Simulation summary

Compound	Space group	Functional	Shear modulus [GPa]	Young's modulus [GPa]
Fe2BiO	I41/amd	DFT (r2SCAN)	26	71